Simulation summary

trigonal Mg2TeSe in P3m1 by r2SCAN+rVV10 -> shear modulus 14 GPa, Young's modulus 39 GPa
tetragonal NbBO4 in I41/amd by r²SCAN -> shear modulus 158 GPa, Young's modulus 399 GPa
cubic Sc8N7 in Fm-3m by r²SCAN -> shear modulus 147 GPa, Young's modulus 352 GPa
rhombohedral YMgCN3 in R3m by r²SCAN -> shear modulus 30 GPa, Young's modulus 84 GPa
Co2Al4O9 in C2/m by r²SCAN -> shear modulus 108 GPa, Young's modulus 276 GPa
trigonal Al2NaGeAs in P3m1 by r2SCAN+rVV10 -> shear modulus 33 GPa, Young's modulus 79 GPa
tetragonal TiZnLi2O4 in I-42m by r2SCAN+U -> shear modulus 42 GPa, Young's modulus 109 GPa
orthorhombic CuPrRaS3 in Cmcm by r2SCAN+rVV10 -> shear modulus 27 GPa, Young's modulus 69 GPa
orthorhombic BiCs2Sb in P212121 by r2SCAN+rVV10 -> shear modulus 5 GPa, Young's modulus 14 GPa
MgZn2O3 in Imm2 by r²SCAN -> shear modulus 44 GPa, Young's modulus 120 GPa
KZnGaSi3As2Se in P3m1 by r²SCAN -> shear modulus 32 GPa, Young's modulus 79 GPa
orthorhombic V3AlO6F2 in Pmm2 by r2SCAN+U -> shear modulus 91 GPa, Young's modulus 228 GPa
rhombohedral WBSe3 in R3m by r2SCAN+rVV10 -> shear modulus 39 GPa, Young's modulus 95 GPa
CaSc4B4ON2 in P-3m1 by GGA-PBEsol -> shear modulus 145 GPa, Young's modulus 342 GPa
monoclinic InSb2S4I in C2/m by r2SCAN+rVV10 -> shear modulus 21 GPa, Young's modulus 51 GPa
tetragonal Os4MgSc5 in P4/m by GGA-PBEsol -> shear modulus 60 GPa, Young's modulus 158 GPa